We ran r2SCAN+rVV10 on the etch step (*Ge)GeF3 + HCl(g) → *GeH + GeClF3(g) (HCl breaking the last Ge-Ge back bond; once the site has reacted with 2 F2) on Ge(100)-(2×1):F with one F per dimer atom (1.28 nm² slab model) (remark: may include the relief of strain in an etched pit; other bonds change too) and found that its zero-point correction to the reaction energy (from the separated reactants to the separated products) is 0.00 eV.
We ran r2SCAN+rVV10 on the etch step *La + *OH + HF(g) → *La-F + H2O(g) (HF turning OH into H2O; once the site has reacted with 1 HF) on adsorbate-free hexagonal La$_{2}$O$_{3}$(0001) (1.20 nm² slab model) and found that its zero-point correction to the reaction energy (from the separated reactants to the separated products) is 0.01 eV.
When the ligand transfer F* + B(NMe2)3 → NMe2* + BF(NMe2)2, which hands NMe2 to a top Zn atom (originally bonded to 4 F and 1 O) on (10$\bar{1}$0) surface of fluorinated wurtzite-type ZnO, 11.9 F atoms/nm² (A = 1.34 nm² per surface cell) is calculated with r2SCAN+rVV10 (remark: other bonds change too; the product has a lower form; the surface is metastable, as it has a lower form), the zero-point correction to the reaction energy (from the separated reactants to the separated products) is 0.02 eV.
When the etch step (*Ge)2(*GeCl)SiCl + H(g) → (*Ge)2SiHCl + *GeCl• (H• breaking the Si-Ge dimer bond, from the Si side) on Si0.5Ge0.5(100)-(2×1), with one Cl on each dimer atom (at a site with one Si that starts bonded to Cl at 2.04, Ge at 2.38, Ge at 2.39 and Ge at 2.46 Å, whose 2.46 Å bond breaks, 1.22 nm² cell) is calculated with r2SCAN+rVV10 (remark: one random arrangement of the alloy), the zero-point correction to the reaction energy (from the separated reactants to the product) is 0.21 eV.
We ran r2SCAN+rVV10 on the reaction H2O(g) → OH* + H* (dissociative adsorption) at two neighbouring top atoms (bare Si and bare Si) on 4H-SiC(0001) with H on all other sites (lateral cell area of 0.98 nm²) (remark: its electronic state is in doubt) and found that its zero-point correction to the reaction energy (from the separated reactants to the product) is 0.06 eV.
When the reaction InCH3(g) + H* → InH(CH3)* (insertion in a surface bond) at a surface Al atom on H-terminated AlN(0001) (three out of four top-layer atoms carry H, 1.00 nm² simulation cell) is calculated with r2SCAN+rVV10 (remark: other bonds change too), the zero-point correction to the reaction energy (from the separated reactants to the product) is 0.07 eV.
When the reaction InCl3(g) → InCl2* + Cl* (dissociative adsorption) at neighbouring atoms of two dimers in one row (bare Si and bare Si) on Si(001)-(2×1):H surface, apart from the reacting sites (lateral cell area of 2.36 nm²) is calculated with r2SCAN+rVV10, the zero-point correction to the reaction energy (from the separated reactants to the product) is 0.04 eV.
We ran r2SCAN+rVV10 on the reaction N-H* + Sn(NMe2)4 → N-Sn(NMe2)3* + HNMe2 (first ligand exchange) on TiN(111) capped by a complete NH layer occupying the next N layer's sites (lateral cell area of 0.93 nm²) and found that its zero-point correction to the reaction energy (from the separated reactants to the separated products) is 0.02 eV.